compound, space group, system, theory, remark, electron effective mass [mₑ]
ordered Mg0.375Cd0.5Hg0.125Se, Pm, "biaxial ε∥ = -2%, (010) plane", DFT-LDA, -, 0.09
ordered SnS1.5Se0.5, P3m1, -, PBE+D3(BJ), -, 0.36
SrAs2O6, P-31m, -, r2SCAN meta-GGA, -, 0.46
ordered Hf0.5Ti0.5Sn0.5Si0.5O4, I-4m2, -, r2SCAN meta-GGA, "doubtful: the k-points may have missed a band edge, or a crossing of bands", 2.94